Computed values

formula & symmetry & case & theory & remark & result \\
\hline
*SiBrCl → *SiBr + *Cl on t-WSi2(112) (tetragonal phase, Si-terminated) & - & - & harmonic transition-state theory on rev-vdW-DF2 & this method missed its lab check on barriers & log10 of the rate constant of the forward reaction in s⁻¹ at 200 °C 9.5; log10 of the rate constant of the forward reaction in s⁻¹ at 300 °C 10.0; log10 of the rate constant of the forward reaction in s⁻¹ at 400 °C 10.4; log10 k_b (s⁻¹ per site, unit coverages) at 300 °C 7.5 \\
clean ruthenium (0001) surface & - & reaction CoCp(CO)2 → Co(C5H5)(CO)* + CO* (CoCp(CO)2 = dicarbonyl(cyclopentadienyl)cobalt), 1.01 nm² supercell, gas pressure 10 Pa & transition-state theory on optB88-vdW//r2SCAN+rVV10 & r2SCAN+rVV10 missed its lab check on sticking probabilities; an upper limit; no saddle was found & log10 of the site-normalised net rate (s⁻¹) at 150 °C, parallel reactions not considered 4.3; log10 of the site-normalised net rate (s⁻¹) at 250 °C, parallel reactions not considered 4.2; log10 of the site-normalised net rate (s⁻¹) at 350 °C, parallel reactions not considered 4.2; log10 of the site-normalised net rate (s⁻¹) at 450 °C, parallel reactions not considered 4.2 \\
4H-silicon carbide & P6_3mc & Ni_Si, 4H polytype, charge -2, spin 1, on the hexagonal site of Si, about C3v symmetry, nucleus: C with 3 Si at 1.81 Å and 1 Ni at 2.03 Å, 2.03 Å from the atom with the most spin & HSE06 & - & carbon-13 contact hyperfine coupling -2.58 MHz; dipolar part of the ¹³C hyperfine interaction, (A∥ − A_iso)/2 0.83 MHz; local spin population from Voronoi analysis 0.023 electrons; net s-electron spin within the atom's projector augmented-wave sphere -0.001 electrons; p-orbital spin population in the atom's PAW sphere 0.007 electrons \\
hydroxylated α-quartz SiO2(0001) surface with a geminal silanol density of 9.7 OH/nm² & - & etch step (*O)2SiF2 + HF(g) + H2O(g) → (*O)SiF3 + *OH + H2O(g) (HF breaking the Si-O back bond, with H2O as the proton's relay), in-plane supercell area: 1.44 nm2 & RPBE//r2SCAN+rVV10 & r2SCAN+rVV10 missed its lab check on barriers; a higher saddle may lie on the way; a lower path may exist; the saddle covers only a later part of the step & E(TS) − E(adsorbed state) 1.81 eV; transition-state energy relative to the separated reactants 0.95 eV \\
Si(100)-(2×1) passivated with one Cl per dimer atom (two per dimer) & - & etch step (*Si)2(*SiCl)GeCl + HCl(g) → (*Si)(*SiCl)GeCl2 + *SiH (HCl breaking the Ge-Si back bond; Ge in place of the reacting Si atom), in-plane supercell area: 1.18 nm2 & transition-state theory on ωB97M-V//r2SCAN+rVV10 & r2SCAN+rVV10 missed its lab check on barriers; a lower path may exist & log10 of the rate of passing over the activation barrier in s⁻¹ per available site, gas reactant at 1 Torr, 25 °C -25.9; log10 of the rate of passing over the activation barrier in s⁻¹ per available site, gas reactant at 1 Torr, 250 °C -13.6; log10 of the rate of passing over the activation barrier in s⁻¹ per available site, gas reactant at 1 Torr, 600 °C -6.9; log10 of the kinetic constant in s⁻¹ for the adsorbed molecule passing over the barrier at 25 °C -19.5; log10 of the kinetic constant in s⁻¹ for the adsorbed molecule passing over the barrier at 250 °C -6.3 \\
B2H6 adsorbed on hydroxylated m-HfO2(-111), 2.3 terminal + 2.3 bridging OH nm⁻² & - & 0.76 intact molecules per nm² & r2SCAN+rVV10 & at best metastable, as a reacted form is lower in r2SCAN+rVV10 & Q_Bader(adsorbate), net 0.01 e; change in vacuum level on adsorption -0.09 eV \\
wurtzite ZnO with Ca on 33.3% of the cation sites & - & stress-free, one quasi-random Zn32Ca16O48 cell, single domain & LDA & not checked against measurements & e33 1.91 C/m2; e31 -0.66 C/m2; e15 -0.43 C/m2; e31,f piezoelectric coefficient of a substrate-clamped film -2.26 C/m2 \\
zinc-blende ZnSe & F-43m & interstitial N & DD-RSH-CAM & - & d_min(N–Se), q = +1 1.72 Å; d_min(N–Se), q = 0 1.82 Å; d_min(N–Se), q = -1 1.87 Å \\